At the harmonic transition-state theory on optB88-vdW//rev-vdW-DF2 level, the reaction cyclo[C(CHCH3)CH(O)CHCHCH]* + O* → cyclo[C(CHCH2)CH(O)CHCHCH]* + OH* on Rh(100) (remark: the same calculation in rev-vdW-DF2 missed its lab check on barriers) shows a log10 of the forward rate constant in s⁻¹ (200 °C, per site at unit coverages) of 2.3, a log10 of the forward rate constant in s⁻¹ (300 °C, per site at unit coverages) of 4.0, a log10 of the forward rate constant in s⁻¹ (400 °C, per site at unit coverages) of 5.3 and a log10 of the backward rate constant in s⁻¹ (300 °C, per site at unit coverages) of 1.6.
At the harmonic transition-state theory on optB88-vdW//rev-vdW-DF2 level, N<sub>2</sub>H<sub>4</sub>(ads) → NH<sub>2</sub>NH(ads) + H(ads) on Ru(0001) at an O precoverage of 5.9 nm⁻² (supercell area of 1.02 nm²) (remark: the same calculation in rev-vdW-DF2 missed its lab check on clean surfaces' barriers) shows a log10 of the forward rate constant in s⁻¹ (200 °C) of 3.5, a log10 of the forward rate constant in s⁻¹ (300 °C) of 5.2, a log10 of the forward rate constant in s⁻¹ (400 °C) of 6.4 and a log10 of the backward rate constant in s⁻¹ (300 °C, per site at unit coverages) of 3.1.
According to harmonic transition-state theory on r²SCAN+rVV10//rev-vdW-DF2, dissociation of adsorbed cyclo[C(CH)CCCHCH(O)] into cyclo[C(CH)CCCCH(O)]* and H* on Ir(100) (remark: the same calculation in rev-vdW-DF2 missed its lab check on barriers) has a log10 of the forward rate constant in s⁻¹ (200 °C) of 4.6, a log10 of the forward rate constant in s⁻¹ (300 °C) of 6.1, a log10 of the forward rate constant in s⁻¹ (400 °C) of 7.2 and a log10 of the backward rate constant in s⁻¹ (300 °C, per site at unit coverages) of 7.6.
At the harmonic transition-state theory on r²SCAN+rVV10//rev-vdW-DF2 level, CH<sub>3</sub>N(CH)CH<sub>2</sub>* → CH<sub>3</sub>NCH<sub>2</sub>* + CH* on Al-terminated NiAl(100) (remark: the same calculation in rev-vdW-DF2 missed its lab check on barriers) shows a log10 of the forward rate constant in s⁻¹ (200 °C) of 1.8, a log10 of the forward rate constant in s⁻¹ (300 °C) of 4.0, a log10 of the forward rate constant in s⁻¹ (400 °C) of 5.5 and a log10 of the backward rate constant in s⁻¹ (300 °C, per site at unit coverages) of -2.8.